BiNb3O9 [P21/m], carriers: electrons; HSE06; minimum vertical separation between the two lowest conduction bands near the CBM (HSE06, up to 5 eV): 0.06 eV
Nd<sub>2</sub>ZnPtO<sub>6</sub> [P2<sub>1</sub>/c, No. 14]; HSE06 (remark: without spin-orbit coupling); minimum vertical separation between the two lowest conduction bands near the CBM (HSE06, up to 5 eV): 0.00 eV
Sr<sub>3</sub>Ga<sub>4</sub>O<sub>9</sub> [P-1, No. 2]; HSE06; minimum vertical separation between the two lowest conduction bands near the CBM (HSE06, up to 5 eV): 1.98 eV
Sr<sub>5</sub>Sn<sub>2</sub>As<sub>6</sub> [Pbam, No. 55], carriers: electrons; HSE06; minimum vertical separation between the two lowest conduction bands near the CBM (HSE06, up to 5 eV): 0.34 eV
chalcopyrite magnesium silicon arsenide, carriers: electrons; HSE06; minimum vertical separation between the two lowest conduction bands near the CBM (HSE06, up to 5 eV): 0.64 eV
BaGe2O5 [Cmce]; HSE06; minimum vertical separation between the two lowest conduction bands near the CBM (HSE06, up to 5 eV): 0.58 eV
Ca<sub>2</sub>Al<sub>2</sub>O<sub>5</sub> (dicalcium aluminate) [Ima2, No. 46]; HSE06; minimum vertical separation between the two lowest conduction bands near the CBM (HSE06, up to 5 eV): 1.98 eV
SrAl<sub>4</sub>O<sub>7</sub> (strontium dialuminate) [C2/c, No. 15]; HSE06; minimum vertical separation between the two lowest conduction bands near the CBM (HSE06, up to 5 eV): 2.46 eV